DFT results

Q: What does DD-r2SCANH give for a Sb-on-Pb substitution in Br4MgPb (P2/m, no. 10) (site fraction 1/4)?
A: The calculated gap between filled and empty levels is 2.379 eV, the net spin moment of the cell is 1 μB and the largest spin moment on one atom is 0.416 μB.

Task: estimate the HISS result for HfMo2N3 (P6322).
Answer: calculated band gap 0.00 eV

Q: What does r²SCAN give for the (001) surface of Au3Sn2Ge2 (C2/m) (12.5 Å film)?
A: The mean distance to the nearest neighbour is 2.642 Å, the distance between the film's outermost nuclei is 10.27 Å and the shortest distance between two atoms is 2.549 Å.

Q: What does r2SCAN+SOC give for a B2CaRh2(010) slab (Fddd, no. 70) (6.9 Å slab)?
A: The surface energy is 1.82 J/m².

Q: What does PET-OMat-S (machine-learned potential) give for the (110) surface of CoPt2Ni (Pmm2) (4.3 Å film)?
A: The surface energy is 1.66 J/m².

Q: What does N12 give for a Pb-on-Sn substitution in Bi2SnZn (I-42d, no. 122) (site fraction 1/8)?
A: The density of states within about 0.4 eV of the Fermi level is 0.177 states/eV per atom.

Task: estimate the HSE12 result for a Ge-on-As substitution in ordered GaP0.75As0.25 (P2221, no. 17) (site fraction 1/4) (remark: doubtful).
Answer: net spin moment of the cell 0.499 μB and largest spin moment on one atom 0.102 μB

Q: What does MACE-MPA-0 (machine-learned potential) give for Mo5TaTiW (P42/mmc, no. 131)?
A: The volume is 16.1 Å³ per atom.

Q: What does r²SCAN give for PSb2Y3 (Fmmm, no. 69)?
A: The elastic Debye temperature is 315.2 K.

Task: estimate the PET-OMAD-S (machine-learned potential) result for a LaMg2Pt(010) slab (Cmcm, no. 63) (15.5 Å slab).
Answer: surface energy 0.82 J/m²

Q: What does N12 give for a Hg2MgS3(100) slab (Cmc21, no. 36) (18.4 Å slab)?
A: The ionization potential is 5.83 eV.

Q: What does GGA-PBEsol give for a Sb-on-Se substitution in Ba5Bi2OSe (P4/mmm, no. 123) (site fraction 1/4)?
A: The calculated widest gap near the Fermi level is 0.561 eV and the calculated gap between filled and empty levels is 0.000 eV.

Q: What does HSE give for the (100) surface of ZrMoN (P4/nmm) (4.8 Å film)?
A: The calculated band gap is 0.00 eV.

Q: What does rVV10 give for a Ga-on-Se substitution (site 1 of 2) in selenium disulfide (P1, no. 1) (site fraction 1/12)?
A: The substitution energy is 0.02 eV.

Task: estimate the HSE result for a BiO3Sc(001) slab (P21/c, no. 14) (3.8 Å slab).
Answer: mean distance to the nearest neighbour 2.042 Å, distance between the film's outermost nuclei 2.581 Å and shortest distance between two atoms 1.986 Å

Q: What does HISS give for a neutral Pd vacancy defect (site 3 of 5) in ordered Zr0.5Ti0.5Pd7 (P4/mmm, no. 123) (calculated in a cell of 32 atoms)?
A: The density of states within about 0.4 eV of the Fermi level is 0.446 states/eV per atom.

Q: What does r²SCAN give for a Hg2InRbTe4(010) slab (I222, no. 23) (8.8 Å slab)?
A: The calculated smallest direct gap is 2.255 eV.

Task: estimate the r2SCAN+D3(BJ)-ATM+SOC result for a Mo2Ru5(0001) slab (R-3m, no. 166) (15.5 Å slab).
Answer: work function 4.75 eV

Q: What does LDA give for Ti4SnTe8 (F-43m)?
A: The density of states within about 0.4 eV of the Fermi level is 0.675 states/eV per atom, the spin polarisation near the Fermi level is 22.33 % and the largest spin moment on one atom is 0.565 μB.

Q: What does r2SCAN+SOC give for a W-on-Si substitution in γ-pentaniobium trisilicide (doped with 5.56% tungsten)?
A: The density of states within about 0.4 eV of the Fermi level is 0.584 states/eV per atom.

Q: What does r2SCAN+rVV10 give for a Fe-on-Ag substitution in 2H delafossite silver aluminum oxide (site fraction 1/8) (remark: doubtful: the run may have ended in a false, metastable or unconverged electronic or spin state)?
A: The calculated gap between filled and empty levels is 0.000 eV.

Task: estimate the MACE-MPA-0+D3(BJ) (machine-learned potential) result for Hf2S3Se3Zr (P31m, no. 157).
Answer: volume 22.9 Å³ per atom

Task: estimate the r2SCAN+rVV10 result for a Sb-on-Mg substitution (5-fold site) in magnesium boron nitride (P4/mmm, no. 123) (site fraction 1/24) (remark: doubtful).
Answer: net spin moment of the cell 0.115 μB and largest spin moment on one atom 0.003 μB

Task: estimate the r²SCAN result for P substituting for O in RaPdO2 (Cmcm) (1 in 16).
Answer: net spin moment of the cell 1 μB and largest spin moment on one atom 0.360 μB